Calculated properties

Q: What does rev-vdW-DF2 give for NSe [P21/c] (remark: doubtful)?
A: The harmonic mean of the directional hole effective masses is 1.579 m_e.

Q: What does RS-DDH give for C10H15N3O8 [P1]?
A: The computed electronic band gap is 7.81 eV.